DFT results

the reaction SiClF2* → SiClF* + F* on Si-terminated tetragonal MoSi2(112) by RPBE//rev-vdW-DF2 (remark: not checked against measurements) -> ΔE of reaction with adsorbates at infinite separation 0.08 eV
Mo(110) (clean surface), triethylaluminium adsorbed, surface cell area 1.12 nm², p = 10 Pa by transition-state theory on optB88-vdW//r2SCAN+rVV10 (remark: not checked against measurements) -> log10(equilibrium coverage) of the molecularly adsorbed species at 250 °C, as a fraction of sites and with reactions neglected 0.0
InGaZnO4 (space group R3m) doped with 3.1×10²¹ cm⁻³ Nb on 25% of the Zn sites, non-SOC calculation, crystal with distinct Ga and Zn layers, ordered array of charge-neutral dopants, undoped lattice constants from r2SCAN by DFT (r2SCAN) (remark: the same calculation in HSE06 missed its lab check) -> electron optical mass 0.663 m₀, ħω_p 2.52 eV
amorphous mixed oxide of indium, gallium and zinc in the atomic proportions 3:1:1, metal atom (of those within 4 Å) whose 1s level changes most at an O vacancy (charge +2) by r2SCAN ΔSCF (remark: not checked against measurements; a learned potential made the glass; some sites aren't minima in HSE06; some sites include a lasting rearrangement of the glass) -> 1σ scatter in ΔEB(In 3d) over 10 sites where the atom is In 0.27 eV
RuO2* → RuO* + O* on Ru(10-11) by r2SCAN+rVV10//rev-vdW-DF2 (remark: the same calculation in rev-vdW-DF2 missed its lab check) -> transition-state energy relative to the adsorbed reactant 0.82 eV, apparent activation energy relative to the gas-phase reactant -5.98 eV
monoclinic ZrO2(-111), hydroxylated (4.5 bridging OH per nm²), reaction C4H12NSi* + H2O → C4H13NOSi + H* at a full inhibitor layer of bis(dimethylamino)dimethylsilane (bound by SiMe2(NMe2)2 + H* → SiC4H12N* + C2H7N; 2.3 per nm²), A = 1.33 nm² per cell by r2SCAN+rVV10 (remark: this method missed its lab check on layers' densities and losses; a higher saddle may lie on the way) -> activation barrier from the adsorbed state 1.45 eV, transition-state energy referenced to the reactants at infinite separation 0.40 eV
polar orthorhombic (Pca21) Hf0.5Zr0.5O2 with Zn on 3.12% of the cation sites and compensating vacancies on 1.56% of the O sites, (111) film at -2% biaxial strain, one quasi-random Zr16Hf15ZnO63 cell by r2SCAN+rVV10 -> effective coordination number of Zn 4.9, mean bond length around Zn 2.064 Å, effective coordination number of Hf 6.7, mean bond length around Hf 2.114 Å, effective coordination number of Zr 6.7, mean bond length around Zr 2.131 Å
Mg1 O1, Au replacing Mg (AuMg), 1 × 10^20 defects per cm^3, each with charge +1 and 2 unpaired electrons, no phonon scattering by free carriers by PBEsol (partly with r2SCAN force constants) + T-matrix and Boltzmann transport (remark: the same calculation in r2SCAN missed its lab check on dopants that give free carriers; the defect's scattering is probably a little low; leaves out scattering by the defect's spin or reorientation) -> κL (300 K, boundary MFP 20 nm) 16.8 W m⁻¹ K⁻¹, κL (300 K, boundary MFP 100 nm) 25.0 W m⁻¹ K⁻¹, κL (300 K, boundary MFP 1000 nm) 31.2 W m⁻¹ K⁻¹